Simulation summary

HSE06 gives the tetragonal polymorph of Hf0.5Zr0.5O2 (P42/nmc) with 12.5% of its cation sites taken by Lu and 12.5% by Ta (stress-free, Hf12Zr12Lu4Ta4O64 SQS supercell, one configuration) (remark: not checked against measurements) an average high-frequency dielectric constant ε_∞ of 4.56.